When MoSe2 in #164 (using the NbSe2 cell parameters) is calculated with vdW-DF-C09, the mean density of states in a window of roughly ±0.2 eV centred on EF is 0.562 states/eV per atom and the Fermi-surface average of vF is 3.027 10⁵ m/s.